First-principles data

* hydroxylated (-111) surface of monoclinic HfO<sub>2</sub> with terminal and bridging OH coverages of 2.3 and 2.3 nm⁻², respectively, reaction O-H* + HfCp(NMe2)3 → O-Hf(C5H5)(NMe2)2* + HNMe2 (HfCp(NMe2)3 = (cyclopentadienyl)tris(dimethylamido)hafnium), supercell area of 1.31 nm²: r2SCAN+rVV10 (remark: not checked against measurements) ΔE<sub>r</sub> for forming the adsorbed products from the non-interacting reactants -1.67 eV, reaction energy between isolated reactants and isolated products -0.88 eV, desorption energy E<sub>des</sub> of the gas-phase product 0.79 eV